LDA predicts that Mo2CoRh3Cu2 (#21) has a near-Fermi-level density of states (DOS, window half-width ≈ 0.4 eV) of 0.708 states/eV per atom.
r2SCAN predicts that SrNiGe3 (#107) has a near-Fermi-level density of states (DOS, window half-width ≈ 0.2 eV) of 0.326 states/eV per atom.
WC gives a neutral Sr vacancy defect (Vac(Sr)) in SrAl2As2 (#166) (35-site supercell, all Δμ = 0 relative to the elemental phases) (remark: doubtful: it includes the strain energy of another functional's geometry) an E_f of 3.17 eV.
r2SCAN+SOC gives Fr2RbNbTe4 (#121) a calculated electronic band gap of 1.39 eV.
optB86b-vdW predicts that BaMg2S3 (Immm) (remark: doubtful: it includes the strain energy of another functional's geometry) has a formation energy from the elements of -1.84 eV per atom.
LDA predicts that the Ti3MoC3(001) surface (#63) (t_film = 8.6 Å) has a work function Φ of 4.56 eV.
HSE06 gives TiTaMo2 (#123) a near-Fermi-level density of states (DOS, window half-width ≈ 0.4 eV) of 1.044 states/eV per atom.
PET-OMat-S (machine-learned potential) gives the (11-20) surface of PtAuAg2 (R-3m) (7.0 Å film) a γ_surf of 1.11 J m-2.
r2SCAN+rVV10 predicts that Te substituting for As in a sheet of AsP3 (1 in 12) (remark: doubtful) has an electron affinity χ of 4.34 eV.
r2SCAN predicts that a neutral Cu vacancy defect (Vac(Cu)) in RhPtCu2 (#123) (32-site supercell, all Δμ = 0 relative to the elemental phases) has an E_f of 1.50 eV.
r2SCAN+SOC predicts that the (110) surface of Sc2PtPd (Fm-3m) (11.5 Å film) has a near-Fermi-level density of states (DOS, window half-width ≈ 0.2 eV) of 0.610 states/eV per atom.
PBEsol predicts that neutral antisite Ni on the Fe sublattice (Ni(Fe)) in FePdNi (#107) (27-site supercell, all Δμ = 0 relative to the elemental phases) has an E_f of -0.05 eV.
SevenNet-0 (machine-learned potential) gives the Ti6Ni2N(110) surface (#12) (t_film = 11.4 Å) a γ_surf of 1.83 J m-2.
r2SCAN gives TaW2Mo (Imm2) a lattice parameter a of 3.193 angstrom, a length of lattice vector b of 4.519 angstrom and a lattice parameter c of 9.021 angstrom.
TASK predicts that a two-dimensional crystal of HfTeSe4 (#12) (3L) has an electron affinity χ of 4.25 eV.
PBEsol predicts that the (110) surface of Ta2Mo (I4/mmm) (11.3 Å film) has a work function Φ of 4.75 eV.
r2SCAN gives substitutional Fe on the Ru site (Fe(Ru)) in Ca2RuIr3Si4 (#115) (site fraction 1/4) a near-Fermi-level density of states (DOS, window half-width ≈ 0.4 eV) of 0.450 states/eV per atom.
HLE16 predicts that substitutional Ti on the Bi site (Ti(Bi)) in Bi2Al4O9 (#55) (site fraction 1/4) has a net magnetic moment of the simulation cell (spin only) of 1 μB and a max. atomic spin moment ms of 0.995 μB.
PET-OMAD-S (machine-learned potential) predicts that Ba2Se3 (P-1) has a V/N of 33.2 Å³ per atom.
r2SCAN gives Ca2MgTe3 (#71) (remark: doubtful) a CBM effective mass of 0.38 m_e.
PET-OMAD-S (machine-learned potential) predicts that the Hg2Zn3Se2Te3(11-20) surface (#160) (t_film = 8.6 Å) has a γ_surf of 0.25 J m-2.
HSE06 gives substitutional P on the Se site (P(Se)) in Sc2S2Se (#71) (site fraction 1/7) (remark: doubtful: it includes the strain energy of another functional's geometry) a substitutional energy of 2.33 eV.
PBEsol gives In7AlP4As4 (Pm) a formation energy from the elements of -0.22 eV per atom.
HSEsol predicts that Hf2VS4Se2 (#12) has a max. atomic spin moment ms of 1.131 μB.
PET-OMat-S (machine-learned potential) gives a neutral Bi vacancy defect (Vac(Bi)) in Ti4CoBi2 (#15) (28-site supercell, all Δμ = 0 relative to the elemental phases) an E_f of 2.62 eV.
HISS gives the ZrTiSn(100) surface (#139) (t_film = 5.9 Å) a near-Fermi-level density of states (DOS, window half-width ≈ 0.2 eV) of 0.581 states/eV per atom and a spin polarization ratio near the Fermi energy of 28.22 %.
HSE06 predicts that a neutral Mg vacancy defect (Vac(Mg)) in MgSc2Sn (#123) (32-site supercell, all Δμ = 0 relative to the elemental phases) (remark: doubtful: it includes the strain energy of another functional's geometry) has an E_f of 1.01 eV.
r2SCAN+rVV10 gives PbBiO2F (#11) a formation energy from the elements of -1.69 eV per atom.
HISS gives Co2Ni3Al2 (#12) a calculated electronic band gap of 0.00 eV.
PBEsol+DMFT gives a neutral O vacancy defect (Vac(O)) in cubic LaMn7O12 (supercell size: 40 atoms) a maximum long-time d-shell magnetic moment in the paramagnetic phase of 4.760 μB and a maximum instantaneous local moment of a d shell of 4.786 μB.
HSE06+D3 gives substitutional Pb on the S site (Pb(S)) in GaS (#166) (site fraction 1/14) a lattice parameter a of 3.674 angstrom, a lattice parameter c of 23.17 angstrom, a mean distance between the dopant and its 3 nearest neighbours of 2.576 angstrom and a volumetric strain based on volume per atom of 2.638 %.
BEEF-vdW predicts that the Pt4Ni(110) surface (#87) (t_film = 12.9 Å) has a near-Fermi-level density of states (DOS, window half-width ≈ 0.2 eV) of 1.686 states/eV per atom, a spin polarization ratio near the Fermi energy of -23.82 % and a max. atomic spin moment ms of 0.784 μB.